We ran DFT (r2SCAN) on Si on P's site at the Ga core of the 30° Shockley partial in GaP (F-43m) (Burgers vector 1/6⟨112⟩, line along ⟨110⟩, glide plane (111), core structure: glide set, with its core atoms paired along the line, one defect per 15.4 Å of line) and found that its shortest interatomic distance to Si at the core in charge state -1 is 2.33 Å, its q_Löwdin(Si) at the dislocation core, defect charge q = -1 is -0.08 e, its core-centre distance of the minimum-energy site, charge -1 is 3.3 Å and its excess Voronoi volume of its most stable site in the clean dislocation core, for charge state -1 is 4.5 %.

When gaseous CHFBr2 (name: dibromofluoromethane) is calculated with binary-encounter-Bethe (BEB) theory on G0W0 levels//ωB97X-D3(BJ) (remark: this method missed its lab check), the maximum total electron ionization cross section σ_max is 11.2 Å².

When the (10-10) face of trigonal SiO2 (P3_121) (α-quartz structure, 17.0 Å slab, a corrugated cut whose sides interlock by 1.15 Å, with O outermost on both sides, reconstructed in a cell of 7.31 × 7.31 Å at 96°, on one of the slab's two faces, for the O atom 1.11 Å below the outermost atom) is calculated with DFT (r2SCAN) (remark: the slab may have begun to change phase, so it may depend on the thickness; may depend on the slab's thickness), the partial charge from Bader analysis is -1.62 e and the closest O-Si contact is 1.656 Å.

When Nb on Si's site at the Si core of the 90° Shockley partial in SiC (F-43m) (Burgers vector 1/6⟨112⟩, line along ⟨110⟩, glide plane (111), core structure: glide set, with the double-period reconstruction, one defect per 12.3 Å of line) is calculated with DFT (r2SCAN), the shortest interatomic distance from Nb in the bulk crystal (charge state +1) is 2.02 Å and the Lowdin charge of Nb, bulk defect in charge state +1 is 1.21 e.

When the aqueous oxidation of the Ge-Ge bond of GeH3-GeH3 (a cluster model of germanium) by H2O2 with HF (3 further explicit waters, etchant at 1 mol/L, its parts already together, one-step oxidation) is calculated with r2SCAN-D4/SMD//B3LYP-D4 (remark: this method missed its lab check), the G(reactant complex) − G(separated reactants) at 25 °C is 26.0 kJ/mol, the free-energy barrier relative to infinitely separated reactants, 2 Ge-O bonds form, Ge-Ge breaks, O-O breaks, H transfer, 25 °C is 105.8 kJ/mol and the relative Gibbs energy of the post-reaction complex (25 °C, separated reactants as zero) is -335.4 kJ/mol.

When interstitial O near the interface of amorphous HfO2 on amorphous InGaZn4O7 (2.4 Å into the amorphous HfO2 from interface 1, bonded to 3 Hf + 1 O at charge +2, bonded to 4 Hf at charge -2) is calculated with HISS (remark: one site in one model; a metastable level in HSE06; includes a wider rearrangement of the stack; the defect moves or rebonds away from this site; not converged with the cell's size; the same calculation in HSE06 missed its lab check), the Et − Ev (-1/-2), a-InGaZn4O7 is 1.77 eV.

When substitutional antimony on the magnesium site in B1 MgO (charge state -1, free-carrier scattering neglected, defect concentration 1 × 10²⁰ cm⁻³) is calculated with HSE06 (partly with r2SCAN force constants) + T-matrix and Boltzmann transport (remark: the same calculation in r2SCAN missed its lab check on dopants that give free carriers; may not be converged in the phonon mesh), the lattice thermal conductivity at 300 K with defect scattering from the mass difference only is 44.2 W/(m·K).

We ran LAK on r2SCAN geometries on a Ga atom (neighbours O at 1.83, 1.85, 1.86 and 1.89 Å; nearest metal In at 3.00 Å; 3.92 Å from the defect) at an O vacancy holding one H (charge 0; as H on metal; the missing O was bonded to 2 In, 1 Ga and 1 Zn; nearest metals Ga at 1.8 Å, Zn at 2.0 Å, In at 2.3 Å, In at 3.6 Å and In at 3.7 Å) in a-InGaZnO4 (cooling rate 270 K/ps) (remark: a learned potential made the glass; this form is never the stable one in HSE06) and found that its local s spin magnetization inside the PAW sphere is 0.003 electrons, its p-projected spin density integrated over the atomic PAW sphere is 0.002 electrons and its spin-up minus spin-down d occupation in the atom's PAW sphere is 0.002 electrons.

When substitutional strontium on the tantalum site in orthorhombic Ta3N5 (Cmcm) (Wyckoff 4c, CN = 6 (N), d_avg = 2.08 Å) is calculated with r2SCAN with HSE06 band edges (remark: not converged with the cell's size), the (1+/0) thermodynamic transition level above the valence band edge is 0.36 eV and the (1+/0) thermodynamic transition level below the conduction band edge is 1.91 eV.

When diffusion of H within the plane of the Σ3 (112)/[1-10] symmetric tilt GB of FCC Cu is calculated with RPBE (remark: the same calculation in r2SCAN missed its lab check), the activation energy Q for diffusion parallel to [1-10], incl. any defect formation is 0.16 eV, the activation energy Q for diffusion parallel to [11-1], incl. any defect formation is 0.37 eV, the change in diffusion activation energy from bulk to boundary (direction of lowest activation energy) is -0.16 eV and the Qgb − Qv + E_seg (minimum over directions, E_seg < 0 for segregation) is -0.21 eV.

We ran rev-vdW-DF2 on (CH3)3CNH2* → CH3C(CH2)(CH3)NH2* + H* on Rh(111) already carrying 3.0 × 10¹⁴ CH2CHCH2/cm² (supercell area of 1.01 nm²) (remark: this method missed its lab check on clean surfaces' barriers; the layer rearranges into a higher form than its reference, and a lower one may exist) and found that its transition-state energy relative to the adsorbed reactant is 0.84 eV.

When SiH3Cl(ads) → SiH2Cl(ads) + H(ads) on Si-terminated Mo3Si(110), N(CH3)2-precovered at 3.7 nm⁻² (supercell area of 1.35 nm²) is calculated with harmonic transition-state theory on rev-vdW-DF2 (remark: this method missed its lab check on clean surfaces' barriers; the layer rearranges into a higher form than its reference, and a lower one may exist; the search may have missed a lower arrangement of the layer), the log10(k_rev/s⁻¹) at 300 °C, per site at unit coverages is 12.5 and the log10 of the probability of reaction per impinging gas molecule at 300 °C, provided the layer does not block it is 0.0.

We ran PBEsol + harmonic transition-state theory on rescaled r2SCAN geometries and vibrations on Cl migration by the interstitial mechanism in TaN (P-6m2) (at rest Cl takes a site of N and pushes that atom out, in the fastest direction, along [001], under 1 bar each of HCl and H2, as if the solution stayed dilute and no compound formed) (remark: not checked against measurements; the small cell strains the interstitial, raising its energy; the small cell strains the saddle, raising its energy; a lower path may have been missed; reaching this path from the most stable site may cost more) and found that its log₁₀ of the permeability Φ (atoms m⁻¹ s⁻¹) at 100 °C is -164.0, its log₁₀ of the permeability Φ (atoms m⁻¹ s⁻¹) at 400 °C is -83.3 and its log₁₀ of the permeability Φ (atoms m⁻¹ s⁻¹) at 800 °C is -45.9.

When the gas-phase reaction WO2Cl2 + HBr → WO2BrCl + HCl is calculated with r2SCAN-D4//ωB97X-D3(BJ) (remark: the same calculation in ωB97M-V missed its lab check on activation energies), the enthalpy barrier at 298 K with respect to the free reactants on the singlet potential energy surface is 37.2 kJ/mol.

We ran r2SCAN+rVV10 on a W atom (in F5W; bonded to 5 F, and to S of the surface) of the adsorbed product of the step S-H* + WF6 → S-WF5* + HF on zinc-blende ZnS(110) with a monolayer of H2S (one per top-layer Zn) that is one-third dissociated to SH and H (at a coverage of 0.82/nm²) (remark: the surface is metastable, as it has a lower form; the product may have lower forms) and found that its d_min(W–F) is 1.85 Å, its longest W-F bond distance is 1.89 Å, its adsorbate–substrate bond distance d(W–S) is 2.26 Å and its vertical distance above the highest heavy atom of the adsorbate-free surface is 1.7 Å.

We ran LAK with a full core hole on r2SCAN geometries on an O atom (neighbours In at 2.12 Å (which has 5 O), In at 2.22 Å (6 O), In at 2.26 Å (6 O), In at 2.26 Å (6 O); 2.33 Å from the defect) at an O vacancy (charge +2; the missing O was bonded to 2 In and 1 Ga; nearest metals Ga at 2.3 Å, In at 2.5 Å, In at 2.5 Å, Ga at 2.6 Å and In at 2.9 Å) in amorphous InGaO_x (In/Ga = 3/1) (1 eV broadening applied, energy calibrant: measured ZnO peak) (remark: such values missed their lab check; a learned potential made the glass) and found that its oxygen K-edge XAS onset (0.25 Mb cross-section threshold) is 531.67 eV, its spectral centroid Ec of the oxygen K-edge absorption in the range 528 to 548 eV is 538.09 eV, its energy position of peak 1 of 2 in the O K-edge X-ray absorption near-edge structure is 533.9 eV and its O K-edge XAS peak position (peak 2 of 2) is 539.0 eV.

We ran collision-limit rate theory on ωB97M-V//ωB97X-D3(BJ) on gas-phase ligand exchange between Sc(C2H5)Cl2 and Zn(C2H5)2 to form Sc(C2H5)2Cl and Zn(C2H5)Cl (remark: not checked against measurements; no saddle was found, and the real rate may be far lower) and found that its log10 of an upper bound on the high-pressure-limit rate coefficient in cm³ molecule⁻¹ s⁻¹ at 100 °C is -18.4, its log10 of an upper bound on the high-pressure-limit rate coefficient in cm³ molecule⁻¹ s⁻¹ at 200 °C is -16.5, its log10 of an upper bound on the high-pressure-limit rate coefficient in cm³ molecule⁻¹ s⁻¹ at 300 °C is -15.3 and its log10 of an upper bound on the high-pressure-limit rate coefficient in cm³ molecule⁻¹ s⁻¹ at 400 °C is -14.5.

When the reaction Zn-O + NH3 → Zn-NH2 + H-O of one molecule with one Zn-O bond in Zn2SiO4 in non-crystalline form (site: one bond selected for low TS energy, length: 3.35 Å, attacked Zn neighbours: 3 O, leaving O neighbours: 1 Si + 2 Zn, angles to the bond at O: 65°, 113°, 139°) is calculated with r2SCAN+rVV10 (remark: a learned potential made the glass), the computed band gap at Γ of the host cell before the molecule is added is 2.67 eV and the computed HOMO–LUMO gap of the reactant-complex cell at Γ is 2.79 eV.

We ran r2SCAN ΔSCF on r2SCAN+rVV10 geometries on an F atom (bonded to C; F-C 1.40 Å; one of 2 alike) of intact adsorbed hexafluorobutadiene on GaAs(110) (clean surface) (at a coverage of 0.74/nm²) (remark: not checked against measurements) and found that its F 1s core-electron binding-energy shift relative to molecular C4F6 in the gas phase, F bound to C at 1.31 Å is -3.94 eV, its initial-state part of the F 1s shift (relative to F bonded to C in gaseous C4F6, F-C 1.31 Å) is -1.72 eV and its final-state (screening) part of the F 1s shift (relative to F bonded to C in gaseous C4F6, F-C 1.31 Å) is -2.22 eV.

When an O vacancy with added 2 H near the interface of HfO2/SiO2 on Si(001) (0.1 Å into the amorphous SiO2 from interface 1, the upper (001) face of Si against SiO2) is calculated with TASK (remark: one site in one model; one charge is only metastable; the passivant doesn't stay bonded at the defect; the same calculation in HSE06 missed its lab check), the trap energy ET − EV for the +2/0 transition, referenced to the Si valence band is -1.47 eV and the trap energy ET − EV for the +1/0 transition, referenced to the Si valence band is -3.12 eV.

When an ordered monolayer of the carboxylic acid C13H10O2 (R-COOH → RCOO* + ½ H2, R = biphenyl-4-yl) on bare Ta(110) substrate (2-molecule cell, 3.72 molecules/nm²) is calculated with BEEF-vdW on rev-vdW-DF2 geometries (remark: not checked against measurements), the Φ_bare is 5.01 eV.

When substitutional bismuth on the cadmium site in wurtzite CdSe is calculated with DD-RSH-CAM (remark: spin-orbit coupling matters here, and is left out; not converged with the cell's size; a charge may not be stable), the (2+/1+) thermodynamic transition level above the valence band edge is 0.10 eV and the (2+/1+) thermodynamic transition level below the conduction band edge is 2.00 eV.

We ran rev-vdW-DF2 on an ordered monolayer of the carboxylic acid C12H24O3 (R-COOH → RCOO* + ½ H2, R = 11-hydroxyundecyl) on bare Ag(111) (remark: this kind of calculation missed its lab check) and found that its most favourable monolayer density in terms of energy per molecule (of 3.97, 4.63 and 5.56) is 5.56 molecules/nm².

We ran PBEsol on HSE06 geometries on substitutional manganese on the aluminum site in wurtzite AlN (charge +1, spin 3/2, about Cs symmetry, nucleus: Al with 4 N at 1.87 to 1.94 Å, 3.11 Å from the atom with the most spin, mean of 2 alike) and found that its ²⁷Al CQ is 4.39 MHz and its spin density integrated over the atom's Voronoi cell is 0.011 electrons.

We ran HSE06 on r2SCAN geometries on a Ga atom (bonded to 4 O at 1.79 to 1.86 Å) in amorphous InGaZnO_x (In/Ga/Zn molar ratio 1/1/4) (defect-free, melt-quenched sample 5) (remark: such values missed their lab check; a learned potential made the glass) and found that its quadrupole interaction constant C_Q of the ⁷¹Ga nucleus is -15.3 MHz.

When the reaction GeCl2(g) + H* → GeHCl2* (insertion in a surface bond) at a surface Ge atom on H-covered Ge(111) (1.25 nm² cell) is calculated with HSE06-D3(BJ)//r2SCAN+rVV10 (remark: not checked against measurements), the E_ads of the unreacted molecule (negative = bound) is -0.67 eV and the E(product) − E(separated reactants) is -1.33 eV.

When SiH2I on Si-terminated CoSi2(111) with 0.7 iPr-DAD nm⁻² preadsorbed (1.49 nm² cell, iPr-dad: 1,4-diisopropyl-1,4-diazabutadiene) is calculated with rev-vdW-DF2 (remark: this method missed its lab check on clean surfaces; the clean surface's cell may differ in width), the ΔΔE_ads vs. clean surface (positive = weaker binding) is -0.20 eV.

We ran r2SCAN+rVV10 on a free-standing (110) slab of polar orthorhombic (Pca21) HfO2 with 8 cation layers (polar direction c, strained +3% along both in-plane directions, no surface passivation) (remark: not checked against measurements; it may have no barrier to the lower form; only metastable) and found that its diagonal component of the surface stress tensor along the 5.19 Å cell edge (tension positive) is -2.81 N/m, its surface stress ⊥ 5.19 Å cell edge (+ tensile, − compressive) is 0.63 N/m and its shear surface stress abs(f12) (axis 1 along the 5.19 Å lattice vector) is 0.02 N/m.

We ran optB88-vdW//rev-vdW-DF2 on N2O adsorbed on Ru(0001) precovered with 2.0 CH2CHCHCH2 per nm² (1.02 nm² cell) (remark: the same calculation in rev-vdW-DF2 missed its lab check on clean surfaces) and found that its adsorption energy (negative values indicate binding) is -1.50 eV.

When the reaction AlI* + F* + SiI4(g) → AlI2* + SiFI3(g) at a top Al atom (originally bonded to 6 F) on α-AlF3(01-12) at the hexacoordinated surface site (1.92 nm² supercell) is calculated with ωB97M-V//r2SCAN+rVV10 (remark: not checked against measurements; a state may be metastable), the ΔE_rxn for the ligand-uptake step is 0.47 eV.

We ran harmonic transition-state theory on optB88-vdW//rev-vdW-DF2 on the reaction SiH2I2* → SiH2I* + I* on Si-terminated IrSi(011) (axes b < a < c) precovered with 19.1 Ir per nm² (1.57 nm² cell) (remark: the same calculation in rev-vdW-DF2 missed its lab check on clean surfaces' barriers; the surface itself rearranges; the saddle is mainly another motion than the bond's breaking) and found that its log10 of the reactive sticking coefficient at 300 °C is 0.0.

We ran RPBE//rev-vdW-DF2 on the elementary step Si2H6_ad → 2 SiH3_ad on Mo(321) with a Cl precoverage of 7.2 × 10¹⁴ atoms/cm² (supercell area of 1.11 nm²) (remark: the layer rearranges into a higher form than its reference, and a lower one may exist; an adsorbed state may be short-lived; it may split as it lands; only an estimate, as no saddle converged; the reactant is unbound in this method, so this means little) and found that its transition-state energy relative to the adsorbed reactant is 0.23 eV.